Crystal, Case, Functional, Remark, kt² [%]
Zn/Ge co-substituted wurtzite GaN with cation-site fractions of 25% Zn and 25% Ge, "zero external stress, random alloy modelled by one Ga24Zn12Ge12N48 SQS", r2SCAN+rVV10, not checked against measurements, 1.3
Cr-doped wurtzite GaN with Cr on 4.17% of cation sites, "zero external stress, random alloy modelled by one Ga46Cr2N48 SQS", DFT-r2SCAN, "not checked against measurements; the gap is narrow, which makes responses unsure", 1.7